Simulation summary

[r2SCAN+rVV10] a-Al2O3 (7.2 OH/nm²), reaction O-[C2H5]* + MoCl5 → O-MoCl4* + [C2H5]Cl at a full inhibitor layer of iodoethane (bound by EtI + H* → C2H5* + HI; 4.5 per nm²), less one molecule per cell,, lateral cell area: 1.11 nm² (remark: one patch of a glass that a learned potential made; the slab has a lower form): Bader charge of the reacting O atom at the transition state = -1.15 e, Bader charge of the reacting C atom at the transition state = 0.05 e, Bader charge of the reacting Mo atom at the transition state = 2.24 e, Bader charge of the reacting Cl atom at the transition state = -0.52 e
[r2SCAN+rVV10] (2×2)-O/Ru(0001) (0.25 ML, hcp hollow), O atom (bonded to H and C, and to Ru of the surface; donating an H bond to O) of intact adsorbed BuOH, θ = 0.99 nm⁻²: bond length O-H = 0.97 Å, bond length O-C = 1.46 Å, bond length O-Ru (to the surface) = 2.24 Å, hydrogen-bond length from H to its acceptor (donated to O) = 2.07 Å, height above the adsorbate-free surface's top heavy atom = 1.0 Å
[HSE06 ΔSCF on r2SCAN+rVV10 geometries] dried amorphous SiO2 substrate with exposed, strained silicon sites and 1.4 × 10¹⁴ free OH groups per cm², C atom (bonded to 3 H and O) of intact adsorbed Hf(MeCp)2Me(OMe), θ = 0.69 nm⁻² (remark: not checked against measurements; one small patch, and a learned potential made the glass; the surface is metastable, as it has a lower form): core-level C 1s binding-energy shift (relative to C bonded to 3 H and O in gaseous Hf(MeCp)2Me(OMe)) = 0.25 eV
[HSE06 on r2SCAN geometries] amorphous InGaZnO4 (cooled at 270 K/ps), O atom (bonded to 3 In and 1 Ga; 3.69 Å from the defect) at an O vacancy holding one H (charge +1; as H on metal; the missing O was bonded to 1 In and 2 Zn; nearest metals Zn at 1.8 Å, In at 2.2 Å, Zn at 2.3 Å, In at 2.8 Å and Ga at 3.1 Å) (remark: such values missed their lab check; a learned potential made the glass; includes a lasting rearrangement of the glass): quadrupole coupling C_Q of ¹⁷O = 2.22 MHz
[r2SCAN ΔSCF on r2SCAN+rVV10 geometries] fluorinated monoclinic HfO2(-111) with a surface F density of 18.3 × 10¹⁴ cm⁻², O atom (bonded to Ru; one of 3 alike) of intact adsorbed RuO4, θ = 0.76 nm⁻² (remark: its lab check passed, but had no case like this; the surface is metastable, as it has a lower form; a bond of the surface opens; less sure, as electrons probably drifted into a level that the hole pulls down): core-level O 1s binding energy (from the vacuum level of the adsorbate-free surface, calibrated to one measured line) = 539.04 eV, core-level O 1s binding-energy shift (relative to the substrate's own line) = 1.20 eV, final-state (screening) part of the O 1s shift (relative to the substrate's own line) = -0.57 eV
[ωB97M-V//r2SCAN+rVV10] SiCl2 adsorbed on bare Si(100), with buckled dimers (p(2×2)), coverage 0.85 per nm², reacted: split into SiCl (on Si) and Cl (on Si), 1 Si-Cl bond opened (remark: the same calculation in r2SCAN+rVV10 missed its lab check; other products may be lower): reactive adsorption energy from the gas (negative if exothermic) = -2.70 eV
[RPBE//rev-vdW-DF2] reaction AlH2(hfac)* → AlH2* + hfac* on Al-terminated θ-CuAl2(001), hfac: hexafluoroacetylacetonate (remark: DFT didn't follow the whole path): activation barrier from the adsorbed reactant = 0.81 eV, energy of the transition state relative to the gas-phase reactant = -0.28 eV
[transition-state theory on r2SCAN+rVV10] clean (110) facet of Mo, reaction MoO2Cl2 → MoO2Cl* + Cl* at a full inhibitor layer of 1-hexyne (bound by BuCCH → C6H9* + ½ H2; 5.9 per nm²), surface cell area 1.54 nm², p = 10 Pa (remark: not checked against measurements; from a constrained structure, not a true saddle; the inhibitors move aside, over an unknown barrier; the product can fall back, so it assumes a further step that takes 1 s; the top may be a constrained point on the way into the layer; with estimated vibrations): log10 of the net rate per site in s⁻¹, ignoring competing reactions (250 °C) = -19.0, log10 of the net rate per site in s⁻¹, ignoring competing reactions (400 °C) = -15.0, log10 of the net rate per site in s⁻¹, ignoring competing reactions (550 °C) = -13.3
[PBE0-D3(BJ)//ωB97X-D3(BJ)] the gas-phase reaction CoCp2 + Si(OH)4 → Co(OSi(OH)3)Cp + CpH, second reactant: a molecular model of a silanol, in a model with no Si-H; surface modeled: silica (remark: not checked against measurements; part of the path wasn't followed, so the barrier may be higher): activation enthalpy at 298 K (from separated reactants, doublet path) = 74.4 kJ/mol
[PBEsol ΔSCF on r2SCAN geometries] wurtzite GaN [P63mc], S on N's site, charge +1, atom: N with 4 Ga at 1.91 to 1.96 Å, 3.3 Å from the defect (remark: such values missed their lab check): core-level N 1s binding-energy shift (relative to the perfect crystal) = 0.46 eV
[DFT-r2SCAN] 3C-silicon carbide, substitutional Mg impurity at the Si site (Mg(Si)), energetically preferred configuration in each charge state (remark: not checked against measurements): isotropic principal value of the elastic dipole (positive if it expands the crystal) (charge -2, Fermi level at the valence band top) = 11.4 eV